DFT results

* single Ga atom on free-standing monolayer 1H-MoS₂ with a single Mo vacancy: RPBE on r²SCAN+rVV10 geometries (remark: the same calculation in r2SCAN+rVV10 missed its lab check) binding energy (at its deepest site, against the free atom, positive if bound) 4.32 eV, energy relative to an adatom on the pristine sheet (at its deepest site) -3.56 eV
* two-atom system of uncharged Mg and Y in free space, lowest electronic state found, head-on collision, by centre-of-mass energy: scalar-relativistic Hartree-Fock (remark: not checked against measurements) distance of closest approach (at 1000 eV) 0.4967 Å, distance of closest approach (at 3000 eV) 0.3233 Å
* ZrCl₂(NH₂)⁻(g) → ZrCl₂(g) + NH₂⁻(g): ωB97M-V//ωB97X-D3(BJ) (remark: not checked against measurements) dissociation energy at 0 K 4.81 eV
* CC(O)CCO* → 2 CCO* on Mo(321): rev-vdW-DF2 (remark: this method missed its lab check) activation barrier from the adsorbed reactant 1.06 eV
* hexagonal GaN, substitutional germanium impurity at the gallium site neighboring interstitial hydrogen (Ge_Ga–Hᵢ), in its lowest form at each charge: DD-r²SCAN (remark: not checked against measurements) lowest principal value of the elastic dipole (positive if it expands the crystal) (charge 0) -0.2 eV, middle principal value of the elastic dipole (positive if it expands the crystal) (charge 0) 2.4 eV, highest principal value of the elastic dipole (positive if it expands the crystal) (charge 0) 4.9 eV
* Sn-substituted 3C-SiC (F-43m) at a doping level of 1.5×10²¹ atoms/cm³ (3.12% of C lattice positions), periodic array of neutral dopants, at the undoped r2SCAN lattice, no spin-orbit coupling: HSE06 on r²SCAN geometries (remark: not checked against measurements; the valence band edge is ill-defined) calculated mean energy of the lowest Sn p level in the gap (above the valence band edge) 0.370 eV, calculated bottom of the lowest Sn p level in the gap (above the valence band edge) 0.37 eV, calculated top of the lowest Sn p level in the gap (above the valence band edge) 0.37 eV, filling of the lowest Sn p level in the gap 100 %, share on Sn of the lowest Sn p level in the gap 37 %
* gas-phase reaction TiI₄ + N₂H₄ → Ti(NH₂NH)I₃ + HI: r²SCAN-D4//ωB97X-D3(BJ) (remark: the same calculation in ωB97M-V missed its lab check on transition metals' reaction enthalpies) reaction enthalpy at 298 K -7.5 kJ/mol
* α-cristobalite SiO2(101) with 4.9 single silanols per nm², reaction O-SiH(NMe2)2* + NH2 → O-SiH(NMe2)(NMeCH2)* + NH3 (hydrogen abstraction by a radical; following O-H* + SiH(NMe2)3 → O-SiH(NMe2)2* + HNMe2; the grafted Si is bonded to one O of the surface), 1.63 nm² cell: r²SCAN+rVV10 (remark: not checked against measurements; depends by tenths of an eV on whether the radical is hydrogen-bonded; depends on whether the radical takes a hydrogen bond) activation barrier (from the adsorbed state) 0.16 eV, transition-state energy (relative to the separated reactants) -0.08 eV, reverse barrier (from the adsorbed products) 0.78 eV, overall barrier (largest rise from any state to a later one, desorption included) 0.17 eV